Computed values

Within B3LYP-D4/C-PCM, the second transition state in the aqueous cleavage of the Si-B bond of SiH2(OH)-BH3⁻ (a cluster model of boron-doped silicon) by HF with H3O⁺ (3 further explicit waters, etchant at 1 mol/L, its parts already together, direct path with no adduct; at this point: Si-F forms, Si-B breaks and 2 H transfers) is found to have a Si-B distance (bond to the leaving group) of 2.456 Å, a magnitude of the imaginary frequency of 183 cm-1, a Si-F distance (forming bond) of 2.301 Å and an angle between the forming bond and the bond to the leaving group of 152 degrees.

Within B3LYP-D4/C-PCM, the second transition state in the aqueous cleavage of the Si-B bond of SiF3-BH3⁻ (a cluster model of boron-doped silicon) by HF2⁻ (3 further explicit waters, etchant at 1 mol/L, associative path; at this point: H transfer) (remark: continuum solvation is poor at so high a charge) is found to have a Si-B distance (bond to the leaving group) of 2.021 Å and a magnitude of the imaginary frequency of 974 cm-1.